{"formula": "surface step Ir(acac)3* → Ir(CH3C(O)CC(CH3)O)(acac)2* + H* on a slab of Ir(111) carrying 3.7 preadsorbed NH per nm²", "case": "1.61 nm² cell, acac: acetylacetonate", "xc": "harmonic transition-state theory on RPBE//rev-vdW-DF2", "remark": "the layer has a lower arrangement that the search missed; the layer rearranges into a higher form than its reference, and a lower one may exist; the search may have missed a lower arrangement of the layer; may be too fast, as any rise to the separated fragments isn't counted; the reactant is unbound in this method, so this means little", "log10 of the forward rate constant in s⁻¹ (200 °C)": 7.6, "log10 of the forward rate constant in s⁻¹ (300 °C)": 8.6, "log10 of the forward rate constant in s⁻¹ (400 °C)": 9.3}
{"formula": "shorted PbTiO3-based FeCAP (P4mm phase, (001) orientation) with Al(001) electrodes", "case": "16 cation planes thick, ending in TiO2 below and PbO above, fcc Al strained to fit the film, abrupt single-domain model, polarized away from the top interface, at the interface that the polarization points away from", "xc": "r²SCAN+rVV10", "remark": "not checked against measurements; an electrode reconstructed", "areal density of contacts from the film's O to the electrode's Al [per nm²]": 6.6, "shortest length of contacts from the film's O to the electrode's Al [Å]": 1.75, "mean length of contacts from the film's O to the electrode's Al [Å]": 1.75, "areal density of contacts from the film's Pb to the electrode's Al [per nm²]": 6.6, "shortest length of contacts from the film's Pb to the electrode's Al [Å]": 3.14, "mean length of contacts from the film's Pb to the electrode's Al [Å]": 3.14}
{"formula": "gaseous YCl3(py)", "case": "name: trichloro(pyridine)yttrium", "xc": "binary-encounter-Bethe (BEB) theory on G0W0 levels//ωB97X-D3(BJ)", "remark": "not checked against measurements", "electron-impact ionization rate coefficient (Maxwellian electrons, kT = 2 eV) [m³/s]": 6.5e-16, "electron-impact ionization rate coefficient (Maxwellian electrons, kT = 3 eV) [m³/s]": 5.8e-15, "electron-impact ionization rate coefficient (Maxwellian electrons, kT = 5 eV) [m³/s]": 3.8e-14, "electron-impact ionization rate coefficient (Maxwellian electrons, kT = 10 eV) [m³/s]": 2e-13}
{"formula": "amorphous gallium zinc oxide with an atomic Ga:Zn ratio of 1:5", "case": "O atom (bonded to 1 Ga and 2 Zn; 3.70 Å from the defect) at an O vacancy (charge 0; the missing O was bonded to 4 Zn; nearest metals Zn at 1.5 Å, Zn at 1.8 Å, Zn at 1.9 Å, Zn at 2.5 Å and Zn at 3.3 Å)", "xc": "DFT (r2SCAN)", "remark": "such values missed their lab check; a learned potential made the glass", "quadrupole coupling C_Q of ¹⁷O [MHz]": 5.21, "field-gradient asymmetry η": 0.54}
{"formula": "Cu", "sg": "Fm-3m", "case": "Mn-F pair (Mn on Cu's site and F on Cu's site), 108-site supercell, 2.01 Å apart, on lattice sites 2.53 Å apart, sharing 4 host neighbours", "xc": "DFT (r2SCAN)", "shortest F-Cu distance [Å]": 2.36, "displacement of F off the lattice site [Å]": 0.50}
{"formula": "reconstructed a-Al2O3 surface with OH, where F has displaced OH at 5.4 per square nanometre", "case": "recoil ejection of AlF from the surface, AlF launched outward along the surface normal with 12.31 eV, all its atoms at one velocity, 2 Al-O and 2 Al-F surface bonds, Al 1.39 Å below the highest atom, 1.11 nm² cell at 0 K, single run, the outgoing fragment being the kicked atoms with any ligands still hanging on, minus any that broke away", "xc": "r²SCAN molecular dynamics", "remark": "a learned potential made the glass", "force pulling the departing fragment back (at 7.52 fs) [eV/Å]": 4.12, "force pulling the departing fragment back (at 15.11 fs) [eV/Å]": 4.52, "force pulling the departing fragment back (at 24 fs) [eV/Å]": 5.45, "force pulling the departing fragment back (at 35.63 fs) [eV/Å]": 5.54, "force pulling the departing fragment back (at 51.49 fs) [eV/Å]": 0.67, "force pulling the departing fragment back (at 73.99 fs) [eV/Å]": 1.96}
{"formula": "Ge on Si's site near the interface of SiO2 on Si0.5Ge0.5(001) strained to Si", "case": "3.0 Å into the amorphous SiO2 from interface 1, at a site bonded to 4 O, Fermi level at the VBM of Si0.5Ge0.5, against Ge and Si", "xc": "hybrid DFT (HSE06)", "remark": "one site in one model; not checked against measurements", "formation energy (charge 0) [eV]": 3.75}
{"formula": "amorphous Ta2O5 with 4.7 OH per nm²", "case": "Si atom (in Cl3Si; bonded to 3 Cl, and to O of the surface) of reacted SiCl4 (split into Cl3Si (on O) and Cl (with no bond to the surface)), coverage 0.79 per nm²", "xc": "r²SCAN on r²SCAN+rVV10 geometries", "remark": "one small patch, and a learned potential made the glass; the surface is metastable, as it has a lower form; other products may be lower", "Bader charge of Si (ground state) [e]": 2.99, "Bader charge of Si (with the core hole, counting its charge) [e]": 2.66, "adsorbate's gain of Bader electrons with the core hole (which overstates the charge transfer)": 0.26}
{"formula": "hydroxylated α-cristobalite SiO2(101) (single silanols, 4.9 OH/nm²)", "case": "reaction O-SiH2(SiH3)* + NH3 → O-SiH2(NH2)* + SiH4 (co-reactant's ligand exchange; following O-H* + Si3H8 → O-SiH2(SiH3)* + SiH4; the grafted Si is bonded to one O of the surface), cell area 1.63 nm²", "xc": "r²SCAN+rVV10", "highest occupied level of the slab (before the step, relative to vacuum) [eV]": -7.14, "lowest unoccupied level of the slab (before the step, relative to vacuum) [eV]": -1.45, "change in the cell's outward dipole (at the transition state, from the surface before the step) [e Å]": 0.03}
{"formula": "amorphous In-Ga-Zn oxide (In:Ga:Zn = 2:1:3)", "case": "O atom (neighbours Ga at 1.78 Å (which has 4 O), Zn at 1.88 Å (4 O), Zn at 1.97 Å (4 O)), defect-free, quenched sample 7, 1 eV broadening, energy scale calibrated to ZnO's measured peak", "xc": "r²SCAN with a full core hole", "remark": "such values missed their lab check; a learned potential made the glass", "onset of the O K-edge absorption (where the cross-section reaches 0.25 Mb) [eV]": 532.12, "centroid of the O K-edge absorption (over 528 to 548 eV) [eV]": 538.85, "peak energy of the O K-edge absorption (1st of 2 peaks) [eV]": 534.7, "peak energy of the O K-edge absorption (2nd of 2 peaks) [eV]": 538.3}
{"formula": "otherwise bare AlN(10-10)", "case": "reaction NH3(g) + H* → NH2* + H2(g) (exchange with a surface group; the molecule's H atom bonds to the surface group's H atom, and the rest of the molecule stays on the surface) at a surface Al atom, 1.23 nm² supercell", "xc": "rev-vdW-DF2//r²SCAN+rVV10", "remark": "not checked against measurements; a higher saddle may lie on the way; the barrier may be largely the molecule's release from another site; the saddle covers only a later part of the step; the saddle covers only part of the step; the saddle may be that of another motion", "reverse barrier (from the adsorbed products) [eV]": 0.04}
{"formula": "aminated m-HfO2(001) with 3.8 bridging NH2/nm² and 3.8 bridging OH/nm²", "case": "surface N atom (bonded to 2 H, O and Hf; donating an H bond to F; 0.2 Å above the adsorbate-free surface's top heavy atom) beside reacted ClF3 (split into ClF (with no bond to the surface) and 2 × F (on Hf)), adsorption density 0.95 nm⁻²", "xc": "r²SCAN+rVV10", "remark": "the surface is metastable, as it has a lower form; other products may be lower", "shortest bond length N-H [Å]": 1.02, "longest bond length N-H [Å]": 1.03, "bond length N-O [Å]": 1.45, "bond length N-Hf [Å]": 2.31, "hydrogen-bond length from H to its acceptor (donated to F) [Å]": 1.85}
{"formula": "tin interstitial in amorphous In2O3", "case": "EF − E_VBM = Eg/2", "xc": "DD-PBE0 on r²SCAN geometries", "remark": "not checked against measurements; a learned potential made the glass; the cell was lower at charge +3, which isn't counted", "most stable charge state [e]": 4}
{"formula": "clean Ru(0001)", "case": "band of the antisymmetric C-H stretch of CH3 bonded to N (2 modes per cell) at the reacting site before the step NMe2* → NMe* + CH3* (earlier: NMe2 is adsorbed alone), 1.0 nm² surface cell", "xc": "DFT-PBEsol", "mean length of the stretching bonds [Å]": 1.108}
{"formula": "GaF3(01-12) at its fivefold site", "case": "ligand transfer F* + BBr3 → Br* + BFBr2, which hands Br to a top Ga atom (originally bonded to 5 F), 2.01 nm² cell", "xc": "r²SCAN+rVV10", "remark": "this method missed its lab check on barriers; a lower path may exist; a more strongly bound state lies off this path; the saddle may be that of another motion", "overall barrier (largest rise from any state to a later one, desorption included) [eV]": 0.41}
{"formula": "zincblende boron nitride", "case": "carbon atom occupying a nitrogen lattice site, total spin moment of 0 μB in the +1 charge state and 1 μB in the 0 charge state", "xc": "HISS", "remark": "such barriers missed their lab check, and real ones can be far lower", "classical capture barrier from the configuration-coordinate curves (hole capture at charge 0) [eV]": 0.03, "Marcus capture barrier (hole capture at charge 0) [eV]": 0.04}